potassium lanthanum plutonium oxide (K₂LaPuO₆) in Fm3̄m, #225 / r²SCAN+U / potassium electric field gradient (V_zz) 0.00 ×10²¹ V/m² / lanthanum electric field gradient (V_zz) -0.044 ×10²¹ V/m² / EFG asymmetry (La) 0.00 / absolute value of the nuclear quadrupole coupling constant of lanthanum 0.220 MHz / highest pure quadrupole resonance frequency of lanthanum 0.047 MHz / plutonium electric field gradient (V_zz) 0.00 ×10²¹ V/m²